Computed values

Q: What does DFT (r2SCAN) give for Ni8Si [I4/mmm]?
A: The mean density of states in a window of roughly ±0.2 eV centred on EF is 0.869 states/eV per atom, the spin polarization ratio near the Fermi energy is -54.92 %, the arithmetic mean of the Voigt and Reuss shear moduli is 99.29 GPa, the VRH-averaged elastic modulus E is 259.6 GPa, the single-crystal elastic constant C11 is 393.3 GPa and the single-crystal elastic constant C12 is 97.25 GPa.

Task: estimate the DFT (PBEsol) result for ZrPd2RuSi4 [Pm].
Answer: mean density of states in a window of roughly ±0.2 eV centred on EF 0.445 states/eV per atom

Q: What does optPBE-vdW give for Hf2NbAl [Cmcm]?
A: The mean density of states in a window of roughly ±0.2 eV centred on EF is 0.824 states/eV per atom.

Task: estimate the HISS result for TaCo4Si5 [P4/mmm].
Answer: mean density of states in a window of roughly ±0.2 eV centred on EF 0.264 states/eV per atom

Q: What does DFT (r2SCAN) give for RuPt2Ni2Ga5 [P4mm]?
A: The mean density of states in a window of roughly ±0.2 eV centred on EF is 0.376 states/eV per atom.

Task: estimate the MS-PBEl result for Ge5SiC4 [R3m].
Answer: mean density of states in a window of roughly ±0.2 eV centred on EF 0.276 states/eV per atom

Q: What does DFT (r2SCAN) give for V5InC2 [Immm]?
A: The mean density of states in a window of roughly ±0.2 eV centred on EF is 0.544 states/eV per atom.

Q: What does DFT (LDA) give for VPt2S6 [P-3m1] (at 4 GPa)?
A: The mean density of states in a window of roughly ±0.2 eV centred on EF is 0.299 states/eV per atom, the spin polarization ratio near the Fermi energy is 65.87 % and the maximum local spin moment is 1.219 μB.